| Formula | Symmetry | System | Functional | Result | experiment |
|---|---|---|---|---|---|
| WSeTe | R3m | - | PBE+D3(BJ) | volume 22.0 Å³ per atom | - |
| Hf1 Se8 Ti1 Zr2 | P2/m | freestanding sheet, layer count 2 | LDA | electron affinity 5.60 eV | - |
| Al8 Cu2 Rh1 Ti1 | P422 | neutral Cu vacancy (site 1 of 2), supercell of 24 atoms | PBEsol | mean outward shift of the defect site's first shell of neighbours -0.056 Å; largest shift of a host atom 0.073 Å | - |
| rhombohedral antimony selenide | - | freestanding sheet, 1L nanosheet | optB88-vdW | calculated smallest direct gap 0.942 eV | bulk Sb2Se3 (phase not stated): smallest direct gap = 1.17 eV (polycrystal, stoichiometric) |